{"formula": "Li2CrTiSe4", "sg": "P2/m", "xc": "r²SCAN", "Cr–Se nearest-neighbor distance [Å]": 2.57, "Ti–Se nearest-neighbor distance [Å]": 2.61, "Li–Se nearest-neighbor distance [Å]": 2.72}
{"formula": "monoclinic LiCuSO5H", "sg": "P21/m", "xc": "r²SCAN", "mh* (∥ b) [mₑ]": 2.4, "effective hole mass 11° away from the [101] direction [mₑ]": 16, "effective hole mass 17° away from the [10−1] direction [mₑ]": 29}
{"formula": "ZrTiB4", "sg": "P6/mmm", "xc": "r²SCAN", "Zr 4d contribution to N(EF) in states per eV per Zr atom": 0.19, "Ti 3d contribution to N(EF) in states per eV per Ti atom": 0.32, "B 2p contribution to N(EF) in states per eV per B atom": 0.031}
{"formula": "orthorhombic GaAgCu2", "sg": "Pmmn", "xc": "r²SCAN", "E_f [eV per atom]": 0.00}